Calculated properties

1. H|Ge1Si1Ge3|H at −1.5% strain with 15×10¹² electrons per cm²: VASP (PBE, rigid bands) band gap change due to the Stark effect -111 meV
2. hole-doped F/Si4/CH₃ (strain ε = +1.5%, p = 1.7×10¹³ cm⁻²): our DFT code (LDA, charged gate) band gap change due to the Stark effect 15 meV, Vg -3.55 V, CET 1.78 nm